Ba5(BO3)3Br (#20), gap: HSE06, wavelength: 589, thickness: 500 / r2SCAN with independent particles and HSE06's gap, at long wavelengths / index of refraction n(λ → ∞) at the independent-particle level: 1.76 / static birefringence Δn (IPA): 0.007